When tetragonal Y3CoZn2 [P4/mmm] (P = 3 GPa) is calculated with WC (remark: doubtful: the average over energy may be far from the value at the Fermi level itself, and can even change the other way), the density of states within about 0.2 eV of the Fermi level is 0.765 states/eV per atom.